First-principles data

With r²SCAN, we obtain for amorphous Al0.71Mg0.2Y0.09O1.4 (remark: a learned potential made the glass) a static relative permittivity ε_r of 9.14.

Calculations on amorphous Ga0.87Zn0.13O1.435 with r²SCAN (remark: a learned potential made the glass) yield a static relative permittivity ε_r of 11.2.

Calculations on amorphous SiBOxNy (Si:B = 73:27, O:N = 36:64) with r2SCAN+rVV10 (remark: a learned potential made the glass) yield a mass density of 2.638 g/cm^3, an elastic modulus (E) of 169 GPa, an average coordination number of the cations of 3.73, a mean bond length ⟨d⟩ of 1.647 angstrom and an energy of formation from the elements of -1.60 eV per atom.

Calculations on amorphous As37Sb13Se50 with r2SCAN with HSE06's shift (remark: a learned potential made the glass) yield a refractive index (1550 nm) of 3.082.

Calculations on amorphous Si–N–H (83 at.% Si, 10 at.% N and 7 at.% H, mass density 2.191 g cm⁻³) with r2SCAN with HSE06's shift (remark: a learned potential made the glass; this method failed a lab check: refractive index) yield a refractive index (633 nm) of 3.868.

Calculations on amorphous Sn75Zr11In9Zn5 oxide with r²SCAN (remark: a learned potential made the glass) yield a static relative permittivity ε_r of 14.7.

Calculations on amorphous Hf0.51Sc0.49O1.755 with r2SCAN+rVV10 (remark: a learned potential made the glass) yield a mass density of 7.020 g/cm^3, an elastic modulus (E) of 147 GPa, an average coordination number of the cations of 6.16, a mean bond length ⟨d⟩ of 2.110 angstrom and an energy of formation from the elements of -3.77 eV per atom.

Calculations on amorphous In0.92Ge0.08O1.54 with r²SCAN (remark: a learned potential made the glass) yield a static relative permittivity ε_r of 17.7.

Calculations on amorphous HfLuOxNy (Hf:Lu = 72:28, O:N = 85:15) with r2SCAN with HSE06's shift (remark: a learned potential made the glass) yield a calculated Tauc band gap of 4.20 eV and a refractive index (633 nm) of 2.173.

With r2SCAN+rVV10, we obtain for amorphous Ag19Se81 (remark: a learned potential made the glass) a mass density of 5.335 g/cm^3, an elastic modulus (E) of 22.3 GPa, an average CN of 3.06, a mean bond length ⟨d⟩ of 2.553 angstrom and an energy of formation from the elements of 0.0677 eV per atom.

Calculations on amorphous As36Ge28S36 with r2SCAN+rVV10 (remark: a learned potential made the glass) yield a mass density of 3.867 g/cm^3, an elastic modulus (E) of 29.0 GPa, an average CN of 2.90, a mean bond length ⟨d⟩ of 2.370 angstrom and an energy of formation from the elements of -0.0873 eV per atom.

With r2SCAN with HSE06's shift, we obtain for amorphous HfLaAlOxNy (Hf:La:Al = 66:28:6, O:N = 59:41) (remark: a learned potential made the glass) a calculated Tauc band gap of 3.31 eV and a refractive index (633 nm) of 2.350.

Calculations on amorphous Ge22S9Te69 with r2SCAN+rVV10 (remark: a learned potential made the glass) yield a mass density of 5.202 g/cm^3, an elastic modulus (E) of 20.2 GPa, an average CN of 2.54, a mean bond length ⟨d⟩ of 2.647 angstrom and an energy of formation from the elements of 0.0289 eV per atom.

Calculations on amorphous Al oxynitride with 47% N with r2SCAN+rVV10 (remark: a learned potential made the glass) yield a mass density of 3.112 g/cm^3, an elastic modulus (E) of 200 GPa, an average coordination number of the cations of 4.25, a mean bond length ⟨d⟩ of 1.851 angstrom and an energy of formation from the elements of -2.28 eV per atom.

With r2SCAN+D3, we obtain for amorphous Te0.6Ge0.4 (remark: a learned potential made the glass) a form. energy of 0.0421 eV per atom.

With r2SCAN with HSE06's shift, we obtain for amorphous Si12Se88 (remark: a learned potential made the glass; this method failed a lab check: Tauc gap, between like materials) a calculated Tauc band gap of 1.47 eV.

With r²SCAN, we obtain for amorphous Sn0.48In0.3Ga0.22O1.74 (remark: a learned potential made the glass) a static relative permittivity ε_r of 14.2.

Calculations on amorphous Ge37Se6.3Te56.7 with HSE06 (remark: a learned potential made the glass) yield a calculated bandgap energy with band tails omitted of 1.33 eV.

Calculations on amorphous Al0.44Y0.29Si0.27O1.635 with HSE06 (remark: a learned potential made the glass) yield a calculated E_gap (incl. tail states) of 5.60 eV.

Calculations on amorphous Al0.38Hf0.34Ta0.28O1.95 with r2SCAN with HSE06's shift (remark: a learned potential made the glass) yield a calculated Tauc band gap of 4.98 eV and a refractive index (633 nm) of 1.971.

Calculations on amorphous Si39As24Se37 with r2SCAN with HSE06's shift (remark: a learned potential made the glass) yield a refractive index (1550 nm) of 2.699.

With r2SCAN+rVV10, we obtain for amorphous Ta0.5Pb0.31Hf0.19O1.94 (remark: a learned potential made the glass) a mass density of 8.230 g/cm^3, an elastic modulus (E) of 69.1 GPa, an average coordination number of the cations of 5.72, a mean bond length ⟨d⟩ of 2.153 angstrom and an energy of formation from the elements of -2.83 eV per atom.

Calculations on amorphous Ge27S28Sb20Se25 with r2SCAN with HSE06's shift (remark: a learned potential made the glass) yield a refractive index (1550 nm) of 3.057.

Calculations on amorphous Sn0.29Zn0.29In0.28Ge0.14O1.57 with r2SCAN+rVV10 (remark: a learned potential made the glass) yield a mass density of 6.130 g/cm^3, an elastic modulus (E) of 96.3 GPa, an average coordination number of the cations of 5.15, a mean bond length ⟨d⟩ of 2.041 angstrom and an energy of formation from the elements of -1.72 eV per atom.